Calculated properties

amorphous oxide with a metal composition of In:Ga:Zn = 3:2:1, In atom (bonded to 6 O at 2.10 to 2.32 Å), no defects, quench #8 by DFT (r2SCAN) (remark: such values missed their lab check, which had only other elements; a learned potential made the glass) -> ¹¹⁵In NMR quadrupolar coupling parameter C_Q -160 MHz, asymmetry parameter of the nuclear quadrupole interaction 0.49
cubic molybdenum [#229], decohesion at a (100) layer of scandium atoms substituting for molybdenum, scandium sheet concentration 2.52/nm², equivalent to 1 in every 4 primitive planar cells, neutral supercell, split at an interlayer distance of 1.58 Å by DFT (r2SCAN) (remark: not checked against measurements; r2SCAN probably overstates the clean faces' magnetism) -> change in unrelaxed cleavage energy per Sc atom with respect to the pristine crystal -1.59 eV, theoretical cohesive strength for rigid-block separation 39.5 GPa, peak traction change Δσ_max/σ_max,0 relative to the pure crystal -7.9 %
cubic AlMo₃ [#223], Bi diffusing by the vacancy mechanism, on the Mo sublattice, in a pair with one Mo vacancy by DFT (r2SCAN) -> Bader charge on Bi in the most stable configuration -0.44 e, μ(Bi) in the lowest-energy state 0 μB, ground-state relaxation volume 3.9 Å³, d_min(Bi-Al) in the lowest-energy configuration 2.77 Å, d_min(Bi-Mo) in the lowest-energy configuration 2.92 Å
initially bare tetragonal SrTiO3(001), SrO-ended, after adsorbing 5.0 HCl per nm², 1.21 nm² cell by r2SCAN+rVV10 (remark: a rebuilt layer, which a real surface needn't reach) -> mean Bader charge before modification of surface Sr bonded to 1 Cl of the added atoms 1.61 e, mean Bader charge of surface Sr bonded to 1 added Cl, after modification 1.61 e, ⟨d(Sr–O)⟩ of the intact back bonds before modification for surface Sr bonded to 1 of the added Cl atoms 2.674 Å, mean Sr–O back-bond length after modification, intact back bonds of surface Sr bonded to 1 added Cl 2.686 Å
aqueous conversion of [Sn(C2H7O7P2)(H2O)4]⁺ (roughly square pyramidal, singlet, ligand bound by 1 phosphoryl O, protonated at alcohol O and phosphoryl O ×3) to [Sn(C2H7O7P2)(H2O)3]⁺ (seesaw, singlet, ligand bound by 1 phosphoryl O, protonated at alcohol O and phosphoryl O ×3), balanced by liquid water; ligand, in any protonation state: 1-hydroxyethane-1,1-diphosphonate by ωB97M-V/SMD//B3LYP-D4 with no outer waters (remark: not checked against measurements) -> standard Gibbs free energy change at 25 °C -4.6 kJ/mol
reaction Hf(cyclo[CCHCHCHCH])(Cp)* → Hf(Cp)* + cyclo[CCHCHCHCH]* on Si-terminated HfSi(210) (axes b < c < a) by RPBE//rev-vdW-DF2 -> activation energy (Ea) relative to the adsorbed reactant state 0.77 eV
gas-phase ligand exchange Ir(acac)(cod) + Al(CH3)2Cl → Ir(cod)Cl + Al(acac)(CH3)2, acac: acetylacetonate, cod: 1,5-cyclooctadiene by ωB97M-V//ωB97X-D3(BJ) (remark: not checked against measurements) -> heat of reaction ΔH at 298 K -23.1 kJ/mol, reaction Gibbs energy ΔrG at 100 °C and 1 bar -27.0 kJ/mol, reaction Gibbs energy ΔrG at 200 °C and 1 bar -28.4 kJ/mol, reaction Gibbs energy ΔrG at 300 °C and 1 bar -29.9 kJ/mol, reaction Gibbs energy ΔrG at 400 °C and 1 bar -31.4 kJ/mol
alpha-Al2O3 [R-3c], F on O's site next to Ge on Al's site, charge -1, spin 1/2, about C1 symmetry, nucleus: Al with 6 O at 1.87 to 2.03 Å, 3.03 Å from the atom with the most spin by hybrid DFT (HSE06) (remark: this charge is never the stable one; the isotropic part lacks core polarization) -> a_iso(²⁷Al) 18.6 MHz, axial part b of the aluminum-27 hyperfine interaction (A∥ = A_iso + 2b) 3.58 MHz
HfO2 [Pca21], vacancy of Hf next to interstitial H, charge -1, C1 symmetry by PBEsol at r2SCAN's lattice -> length of the defect's H-O bond 0.997 Å, H···O distance from the defect H atom to the nearest acceptor it points toward 1.925 Å, d(O–O) at the defect 1.472 Å
one V atom on free-standing monolayer 1H-MoTe2 with O in place of one Te of the upper face by rev-vdW-DF2 on r2SCAN+rVV10 geometries (remark: not checked against measurements) -> through-sheet diffusion barrier from the deepest site 2.67 eV
(101) surface of α-cristobalite SiO₂ with 4.9 Q³ silanols per nm², reaction OH* + tBuOH → OtBu* + H2O (surface group's replacement), calculated in a cell of 1.63 square nanometers by HSE06-D3(BJ)//r2SCAN+rVV10 with a ωB97M-V cluster correction (remark: not checked against measurements) -> E_act (adsorbed reactants → TS) 1.60 eV, ΔE‡ relative to separated reactants 0.66 eV, E(TS) − E(adsorbed products) 1.47 eV
single oxygen vacancy with 2 extra F near the amorphous HfO₂/amorphous SiO₂ heterointerface (model 2), within non-crystalline HfO₂, 1.0 Å from interface no. 1 by HISS (remark: one site in one model; not checked against measurements) -> binding energy of 2 F relative to free atoms (positive = bound), in charge state 0 before and after 12.59 eV, energy released on binding 2 free F atoms, for EF = E_CBM of amorphous HfO₂ 12.59 eV
Ge4Se3S [P-1], interstitial Mo, an ordered alloy by DD-RSH-CAM (remark: a lower state may be missing; a charge may not be stable; a further charge may be stable; this method missed its lab check) -> lower end of the stable charge-state range -2 e
gas-phase reaction Mo(N(CH3)2)4 + cyclo[NHSiH2NHSiH2] → Mo(cyclo[NSiH2NHSiH2])(N(CH3)2)3 + HN(CH3)2, second reactant: a molecular model of a silazane ring of two Si; surface modeled: silicon nitride by transition-state theory with Eckart tunneling on ωB97M-V//ωB97X-D3(BJ) (remark: not checked against measurements; a structure keeps a stray imaginary mode) -> log10 rate constant (cm3 molecule-1 s-1, 100 °C, high-P limit) -22.1, log10 rate constant (cm3 molecule-1 s-1, 200 °C, high-P limit) -20.8, log10 rate constant (cm3 molecule-1 s-1, 300 °C, high-P limit) -19.9, log10 rate constant (cm3 molecule-1 s-1, 400 °C, high-P limit) -19.2
amorphous In-Ga-O with In:Ga = 3:1, O atom (bonded to 3 In; 3.57 Å from the defect) at interstitial H (charge -1; as H on metal; nearest metals In at 1.8 Å, In at 2.3 Å, Ga at 2.4 Å, Ga at 2.6 Å and Ga at 2.9 Å) by DFT (r2SCAN) (remark: such values missed their lab check; a learned potential made the glass; it may ionize in a larger cell; usually not the lowest form at this charge) -> nuclear quadrupole coupling constant C_Q of ¹⁷O 5.04 MHz, asymmetry parameter of the nuclear quadrupole interaction 0.23
amorphous Ga-Zn-O with Ga:Zn = 1:1, O atom (bonded to 1 Ga and 3 Zn; to 1 Ga and 2 Zn without the defect; 2.91 Å from the defect) at interstitial H (charge -1; as H on metal; nearest metals Zn at 1.6 Å, Zn at 1.8 Å, Ga at 3.1 Å, Ga at 3.2 Å and Zn at 3.3 Å) by LAK on r2SCAN geometries (remark: such values missed their lab check; a learned potential made the glass; usually not the lowest form at this charge) -> nuclear quadrupole coupling constant C_Q of ¹⁷O -1.63 MHz
N on O's site in amorphous In-Ga-Zn oxide (In:Ga:Zn = 5:1:3), mean over sites by HISS (remark: a learned potential made the glass; not checked against measurements, and a related check on crystals missed; a single hole may be bound too weakly) -> effective correlation energy U_eff 0.13 eV
bare RuAl(110), ordered monolayer of the phosphonic acid C11H26NO3P (R-PO(OH)2 → RPO3H* + ½ H2, R = 11-aminoundecyl), 3.99 molecules per nm², 1 per cell by BEEF-vdW on rev-vdW-DF2 geometries (remark: not checked against measurements; r2SCAN+rVV10's magnetism here may be an artefact) -> energy change per molecule on reaction of the gas with the uncoated surface (negative if energy is released) -2.19 eV, work function of the bare surface 4.90 eV
amorphous In-Ga-Zn oxide (In:Ga:Zn = 5:1:6), Zn atom (neighbours O at 1.92, 1.94, 1.96 and 2.10 Å; nearest metal Zn at 3.05 Å; 1.87 Å from the defect) at an O vacancy (charge +2; the missing O was bonded to 1 In, 1 Ga and 2 Zn; nearest metals Zn at 1.9 Å, Zn at 2.2 Å, Ga at 2.4 Å, In at 2.6 Å and Zn at 3.1 Å) by r2SCAN ΔSCF (remark: not checked against measurements; a learned potential made the glass; without the cell's charged background, about 0.2 eV higher per unit of positive charge) -> core-electron binding energy shift ΔCEBE of Zn 2p from the Zn mean in the defect-free film 0.35 eV
excess P atom in non-crystalline Ru₇₂B₂₈, largest-void insertion with ionic relaxation, mean of the per-site values by RPBE on r2SCAN geometries (remark: the same calculation in r2SCAN missed its lab check; a learned potential made the glass; some hops end in hardly any well; single hops understate the barrier to diffusion) -> Em of the easiest single hop 1.37 eV
gas-phase abstraction Rh(cod)Cp + F → Rh(cyclo[CH2CH2CHCHCH2CHCHCH])Cp + HF, cod: 1,5-cyclooctadiene by ωB97X-D3(BJ) -> ΔS_rxn at 298 K and 1 bar 26.0 J/(mol K), zero-point energy correction to the reaction enthalpy -13.1 kJ/mol
monoclinic ordered Sc₀.₁₂₅Al₀.₈₇₅N [#8], Ca substitutional on Al, ordered alloy, Wyckoff position 2a, coordinated by 4 N at an average distance of 1.91 Å by DD-RSH-CAM (remark: this method missed its lab check) -> charge-state transition level (0/-) referenced to the VBM 1.65 eV, charge-state transition level (0/-) under the CBM 4.36 eV
Si–O bond cleavage in Si(OH)₂F-OSi(OH)₃ (a cluster model of SiO₂) by HF in aqueous solution, 2 additional explicit H₂O, etchant at 1 mol L⁻¹, alternative pathway (associative) rather than the lowest found by ωB97M-V/C-PCM//B3LYP-D4 (remark: this method missed its lab check) -> activation free energy at 25 °C (largest rise from the reactants or any earlier minimum) 59.0 kJ/mol
O interstitial at the SiO₂/Si₀.₅Ge₀.₅(001) interface (Si₀.₅Ge₀.₅ strained to Si), 1.0 Å into the Si0.5Ge0.5 from interface 2, bonded to 2 Si at charge 0, Fermi level at the VBM of Si0.5Ge0.5, against O2 molecules by hybrid DFT (HSE06) (remark: one site in one model; not converged with the cell's size; not checked against measurements) -> defect formation energy E_f for q = 0 -3.74 eV